DFT results

r²SCAN gives Ga2SiS in I-42d an ε_∞ of 10.2, a phonon contribution to the static permittivity of 3.72, a refractive index n of 3.20, a birefringence Δn of 0.125, a reflectance R (hν < E_g) of 0.274 and an electronic polarizability of 15.5 Å³ per formula unit. r²SCAN predicts that MgO₃Sn₂ in Pnma, No. 62 has an ε_∞ of 6.43, a phonon contribution to the static permittivity of 9.62, a refractive index n of 2.54, a birefringence Δn of 0.443, a reflectance R (hν < E_g) of 0.189 and an electronic polarizability of 14.5 Å³ per formula unit. HSE gives SbO₂ (antimony(III,V) oxide) in Pnna, No. 52 an ε_∞ of 4.56, a refractive index n of 2.14, a birefringence Δn of 0.114, a reflectance R (hν < E_g) of 0.131 and an electronic polarizability of 5.12 Å³ per formula unit. In experiments on SbO2 (phase not stated), the refractive index is 2 (at 589 nm, 298 K). HSE predicts that pyrochlore La2Hf2O7 in Fd-3m has an ε_∞ of 4.05, a refractive index n of 2.01, a birefringence Δn of 0.000, a reflectance R (hν < E_g) of 0.113 and an electronic polarizability of 18.8 Å³ per formula unit.